* Y3Si6N11 (P4bm): DFT-r2SCAN density 4.12 g cm⁻³, cohesive energy of the solid 6.19 eV/atom
* SnSiO3 (R-3): DFT-r2SCAN density 4.54 g cm⁻³, energy relative to competing phases 60 meV per atom, cohesive energy of the solid 5.60 eV/atom
* Sc2Zr2C3Cl2 (P-3m1): r2SCAN+rVV10 density 4.49 g cm⁻³, energy relative to competing phases 15 meV per atom, cohesive energy of the solid 6.61 eV/atom, density of states at the Fermi level 0.13 per eV per atom
* CaAg2SiS4 (I222): r2SCAN+rVV10 density 4.11 g cm⁻³, energy relative to competing phases 27 meV per atom, cohesive energy of the solid 4.17 eV/atom
* magnesium niobium carbide (Mg2Nb2C) (P-3m1): DFT-r2SCAN density 4.75 g cm⁻³, cohesive energy of the solid 5.07 eV/atom, density of states at the Fermi level 0.356 per eV per atom
* Be3B13N15 (R3m): DFT-r2SCAN density 3.18 g cm⁻³, energy relative to competing phases 170 meV per atom, cohesive energy of the solid 6.46 eV/atom
* lithium tantalum nitride (Li4TaN3) (Ibca): DFT-r2SCAN density 5.00 g cm⁻³, cohesive energy of the solid 4.63 eV/atom
* W-Mn-Al compound W8MnAl (P4/m): DFT-r2SCAN density 16.53 g cm⁻³, energy relative to competing phases 157 meV per atom, cohesive energy of the solid 6.96 eV/atom, density of states at the Fermi level 0.68 per eV per atom